Calculated properties

Crystal; System; Method; Remark; Number of contacts per unit area between film O and electrode Mo atoms [per nm²]; Closest O(film)···Mo(electrode) contact [Å]; Average O(film)–Mo(electrode) contact distance [Å]; Number of contacts per unit area between film Hf and electrode Mo atoms [per nm²]; Closest Hf(film)···Mo(electrode) contact [Å]; Average Hf(film)–Mo(electrode) contact distance [Å]
short-circuited Mo(110)/Pca2_1-Hf₀.₅Zr₀.₅O₂(001)/Mo(110) heterostructure; 8 cation planes thick, ordered alloy, bcc Mo strained to fit the film, abrupt single-domain model, polarization counted from cubic fluorite, with Sc in place of all the outermost cations and 1/2 O removed for each outermost cation at its top interface, polarized away from the top interface, at the interface that the polarization points toward; r2SCAN+rVV10; "not checked against measurements; the film reconstructed here"; 11.4; 2.07; 2.16; 13.9; 2.80; 3.30